First-principles data

rhombohedral ScInGaCrO6 [R3, #146]
functional: LDA+U
magnetization M: 0.30 μ_B/atom

NiCu, (001) slab, approx. thickness 12 Å, Ag instead of the outermost Cu
functional: mBEEF
N(E) within ~0.2 eV of E_F: 0.815 states/eV per atom
electron spin polarization in an energy window around E_F: -58.74 %
largest on-site spin moment: 0.753 Bohr magnetons